First-principles data

r2SCAN-D4//ωB97X-D3(BJ) predicts that the gas-phase abstraction Rh(C2H4)2(acac) + Br → Rh(CH3C(O)CHC(CH2)O)(C2H4)2 + HBr (acac: acetylacetonate) (remark: the same calculation in ωB97M-V missed its lab check on activation energies; the saddle lies below the separated products) has an activation enthalpy at 298 K (from separated reactants, doublet path) of -9.2 kJ/mol.
rev-vdW-DF2 predicts that NHN* → NH* + N* on Ir(100) (remark: not checked against measurements) has a reaction energy (each species adsorbed separately) of -0.38 eV.
rev-vdW-DF2 gives the band of the bend of SiH bonded to three Si (10 modes per cell) at the reacting site before the step Si-H* + MoOCl4 → Si-MoOCl3* + HCl on Si(100)-(2×1), with one H on each dimer atom (1.2 nm² cell) (remark: not checked against measurements) an infrared intensity (per cell, field normal to the surface) of 1.1 km/mol.
GGA-PBEsol gives the perfect fcc lattice of copper (pulled normal to (114) at 0 K with the lateral lattice held and no shear, in its smallest cell, which allows no slip, tension positive) a normal stress (at 33.75% strain) of 24.9 GPa, a normal stress (at 34.5% strain) of 24.9 GPa, a normal stress (at 36% strain) of 24.9 GPa, a normal stress (at 39% strain) of 24.7 GPa and a normal stress (at 42% strain) of 24.5 GPa.
r2SCAN+rVV10//rev-vdW-DF2 predicts that the reaction CHCHCHCHC* → CHCCHCHC* + H* on Al/Cu-terminated η2-CuAl(001) (axes b < c < a) (remark: the same calculation in rev-vdW-DF2 missed its lab check) has an activation barrier from the adsorbed reactant of 1.54 eV.
transition-state theory on r2SCAN+rVV10 predicts that the reaction In-O + H2 → In-H + H-O of one molecule with one In-O bond in amorphous-phase In2O3 (at one 2.24 Å bond picked as typical, with the attacked In bonded to 6 O, and the leaving O to 4 In at angles of 97°, 99° and 111° to the bond) (remark: not checked against measurements; a learned potential made the glass; may be several orders of magnitude too high; the search is unsure in glasses with a metal; reducing the cations instead may be far more favourable; no tunnelling or back reaction) has a log10 of the rate constant in s⁻¹ (once the molecule is beside the bond, 25 °C) of 7.0 and a log10 of the rate per bond in s⁻¹ (in equilibrium with the gas at 1 bar, 25 °C) of -25.1.
r2SCAN on r2SCAN+rVV10 geometries gives a C atom (in C9H21O3Ti; bonded to H, O and 2 C; one of 3 alike) of the adsorbed product of the step Ti(OiPr)4 → Ti(OiPr)3* + OiPr* on bare, unpassivated (-111) surface of the monoclinic polymorph of HfO2 (coverage 0.76 per nm²) (remark: the product may have lower forms) a Bader charge of C (ground state) of 0.49 e, a Bader charge of C (with the core hole, counting its charge) of -0.58 e, an adsorbate's gain of Bader electrons with the core hole (which overstates the charge transfer) of 0.17 and a range of the initial-state C 1s shifts over the like atoms (highest less lowest) of 0.14 eV.
optB88-vdW on rev-vdW-DF2 geometries predicts that an ordered monolayer of the sulfonic acid C6H6O3S (R-SO3H → RSO3* + H*, R = phenyl, H* on a surface anion) on bare tetragonal SrTiO3(001), TiO2-ended (remark: this kind of calculation missed its lab check) has a packing density with the lowest energy per molecule (out of 2.2, 3.3 and 4.95) of 3.30 molecules/nm².
transition-state theory on RPBE with PBEsol's prefactor gives Mn_1 on Pd(111) (remark: the same calculation in r2SCAN+rVV10 missed its lab check on barriers; the slab's magnetism may be an artefact) a rate per path of hopping in the easiest direction (25 °C) of 3.8e+10 s⁻¹ and a rate per path of hopping in the easiest direction (100 °C) of 8.7e+10 s⁻¹.
optB88-vdW//rev-vdW-DF2 gives the elementary step SiH3N(CH3)2* → N(CH3)2* + SiH3* over the Si termination of NbSi2(10-12) in the presence of preadsorbed niobium (16.9 atoms/nm²) (1.53 nm² cell) (remark: the same calculation in rev-vdW-DF2 missed its lab check on clean surfaces' barriers; the surface itself rearranges; the layer rearranges into a lower form than its reference; an adsorbed state may be short-lived; it may split as it lands; counts from the reactant's rearranged layer; the layer is metastable; only an estimate, as no saddle converged) an activation barrier from the adsorbed reactant of 0.19 eV.
r²SCAN gives Nb_{W}-O_{Se} in 2H-tungsten diselenide (2H polytype, at the measured lattice, charge -1, Cs symmetry, local vibrational mode: the 3rd highest of 5) a share of the mode's kinetic energy (on the defect's O) of 0.93, a share of the mode's kinetic energy (on a Nb 2.11 Å from the defect's O) of 0.06 and an angle of the motion from the c axis (for the defect's O) of 79 degrees.
HISS predicts that Va_{O} in C-type scandia (net spin 1 μB at charge +1 and 0 μB at charge 0) (remark: this method missed its lab check) has a transition level above valence band (+1/0) of 4.87 eV and a transition level below conduction band (+1/0) of 1.78 eV.
r²SCAN gives an In atom (neighbours O at 2.13, 2.19, 2.20, 2.23 and 2.25 Å; H at 1.79 Å; nearest metal In at 2.93 Å; 1.79 Å from the defect) at an O vacancy holding two H (charge 0; as two H on metals; the missing O was bonded to 1 In, 2 Ga and 1 Zn; nearest metals Ga at 1.7 Å, Zn at 1.8 Å, In at 2.2 Å, Ga at 3.1 Å and In at 3.7 Å) in amorphous In-Ga-Zn-O (In:Ga:Zn = 2:1:1) (remark: such values missed their lab check, which had only other elements; a learned potential made the glass) a quadrupole coupling C_Q of ¹¹⁵In of 212 MHz and a field-gradient asymmetry η of 0.55.
PBEsol on r2SCAN+rVV10 geometries predicts that a short-circuited RuO2(100)/Hf0.5Zr0.5O2(001)/RuO2(100) capacitor with a polar Pca2_1 film and O-terminated electrodes (8 cation planes thick, ordered alloy, rutile RuO2 strained to fit the film, abrupt single-domain model, polarization counted from cubic fluorite, with 1/2 N added for each outermost cation at its top interface) (remark: not checked against measurements; an energy is sensitive to spin) has an energy difference between the polarities (polarized up minus down) of -0.55 J/m².
r2SCAN-D4/SMD//B3LYP-D4 predicts that Si-H bond oxidation by HO2⁻ in water (Si cluster model SiH(SiH3)(OH)-H) (3 further explicit waters, etchant at 1 mol/L, multistep oxidation) (remark: this method missed its lab check) has a Gibbs energy of the reactant complex relative to the separated reactants (25 °C) of -16.0 kJ/mol, a Gibbs energy of the first transition state relative to the separated reactants (Si-O forms, 25 °C) of 15.3 kJ/mol, a Gibbs energy of the intermediate relative to the separated reactants (adduct, 25 °C) of -5.1 kJ/mol, a Gibbs energy of the second transition state relative to the separated reactants (H-O forms, Si-H breaks, O-O breaks and H transfer, 25 °C) of 5.0 kJ/mol and a Gibbs energy of the product complex relative to the separated reactants (25 °C) of -444.5 kJ/mol.
HSE predicts that a substitutional copper impurity at the boron site in cubic BAs (space group F-43m, cubic) (in its lowest form at each charge) (remark: not checked against measurements) has a relaxation volume (charge -2, Fermi level at the valence band top) of 11.6 Å³, a relaxation volume (charge -2, Fermi level at the conduction band bottom) of 13.7 Å³, a slope of the formation energy with tensile biaxial strain in the (001) plane (charge -2, Fermi level at the valence band top) of -160 meV/% and a slope of the formation energy with tensile strain under uniaxial stress along [110] (charge -2, Fermi level at the valence band top) of -79 meV/%.
r2SCAN ΔSCF on r2SCAN+rVV10 geometries predicts that a B atom (in BCl2; bonded to 2 Cl, and to O of the surface) of reacted BCl3 (split into BCl2 (on O) and CH3Cl (with CH3 from the slab, with no bond to the surface)) on α-cristobalite SiO2(101) with 4.9 OCH3 per nm² (coverage 0.61 per nm²) (remark: its lab check passed, but had no case like this; other products may be lower) has a core-level B 1s binding energy (from the vacuum level of the adsorbate-free surface, calibrated to one measured line) of 198.14 eV.
rev-vdW-DF2 predicts that the reaction Ru(tmm)(CO)3* + O* → Ru(CO)3* + CH2C(CH2)CH2O* on Ru(10-11) (tmm: trimethylenemethane) (remark: this method missed its lab check; only an estimate, as no saddle converged) has an activation barrier from the separately adsorbed reactants of 1.68 eV.
HSE predicts that Ta on Hf's site near the interface of amorphous HfO2 on amorphous SiO2 (0.1 Å into the amorphous HfO2 from interface 2, at a site bonded to 7 O) (remark: one site in one model; a metastable level; includes a wider rearrangement of the stack; this method missed its lab check) has a transition level above valence band of amorphous HfO2 (+1/0) of 4.36 eV, a transition level below conduction band of amorphous HfO2 (+1/0) of 1.19 eV, a transition level above valence band of amorphous SiO2 (+1/0) of 4.83 eV, a transition level below conduction band of amorphous SiO2 (+1/0) of 2.64 eV, a transition level above valence band of amorphous HfO2 (0/-1) of 3.96 eV and a transition level below conduction band of amorphous HfO2 (0/-1) of 1.59 eV.
ωB97M-V//r2SCAN+rVV10 gives the etch step (*Ge)GeF3 + Br2(g) → *GeBr + GeBrF3(g) (Br2 breaking the last Ge-Ge back bond; once the site has reacted with 2 F2) on Ge(110):F with one F per top Ge (1.36 nm² cell) (remark: not checked against measurements) a reaction energy (from the separated reactants to the separated products) of -2.07 eV.
r²SCAN predicts that Nb at the Rh Σ11 (113) symmetric tilt GB with [1-10] tilt axis (fcc) (most stable site, one solute atom per 0.84 nm²) has a shortest Nb-Rh distance from the solute of 2.49 Å, a Bader charge of the Nb solute of 1.51 e and a Voronoi volume of the Nb solute of 14.2 Å³.
LAK ΔSCF on r2SCAN geometries gives an O atom (neighbours Zn at 1.95 Å (which has 4 O), In at 2.08 Å (4 O), In at 2.19 Å (5 O), Zn at 2.29 Å (5 O); 2.65 Å from the defect) at an O vacancy holding one H (charge -1; as H on metal; the missing O was bonded to 3 In and 2 Zn; nearest metals In at 1.8 Å, Zn at 2.1 Å, In at 2.3 Å, In at 2.8 Å and Zn at 2.9 Å) in amorphous In-Zn oxide (In:Zn = 1:2) (remark: not checked against measurements; a learned potential made the glass; it may ionize in a larger cell; metals trap two of the electrons, and in HSE06 such forms are almost never as stable as charge +1; without the cell's charged background, about 0.2 eV higher per unit of positive charge) a core-level O 1s binding-energy shift (relative to its element's mean in the defect-free film) of 0.44 eV.
PBE0-D3(BJ) on r2SCAN+rVV10 geometries predicts that one H2O molecule in amorphous-phase Na2Si2O5 (at one cell's bottleneck, in a ring of 1 Na, 6 Si and 7 O atoms, centred 1.18 Å from the nearest atom of the undisturbed glass, closest contact H to O 1.43 Å) (remark: not checked against measurements; a learned potential made the glass; bonds of the glass change; for the intact gas, which may also react with the glass; one of the path's saddles is unconfirmed, so the barrier may be too low; a lower path may be missing) has a barrier to permeation (highest point of the easiest path through the glass, relative to the free gas) of 0.24 eV and a barrier to diffusion (highest point of the easiest path through the glass, relative to the lowest site) of 1.57 eV.
ωB97M-V/SMD//B3LYP-D4 predicts that acidic In–As hydrolysis (cluster: In(OH)2(H2O)-AsH2, model for: InAs, etchant: aq. H3O⁺) (2 further explicit waters, etchant at 1 mol/L, hydrolysis) (remark: this method missed its lab check; the metal has fewer neighbors than in many solids, so may react far more easily than its film; the metal may hold too few waters; ωB97M-V's barriers on metals are below measured ones) has a Gibbs energy barrier at 25 °C (largest rise from the reactants or any minimum reached first) of 104.5 kJ/mol and a log10 of the Eyring rate per bond in s⁻¹ (25 °C, 1 mol/L of etchant) of -5.5.